slab model of the tetragonal Hf0.5Zr0.5O2 (100) surface (P42/nmc, free-standing, 8 cation layers), indexed on a 3.6 × 3.6 × 5.2 Å cell, Hf and Zr in alternate planes, at +1.5% biaxial strain, bare
functional: r²SCAN+rVV10
remark: not checked against measurements
σxx of the identically strained bulk (x ∥ 5.26 Å in-plane lattice vector, tensile > 0): 4.48 GPa
yy component of the bulk stress tensor at equal strain (x along the 5.26 Å cell vector, z along the film normal, positive for tension): 3.47 GPa
σ12 magnitude for bulk material strained to match the film (axis 1 along the 5.26 Å cell edge, axis 2 in-plane): 0.04 GPa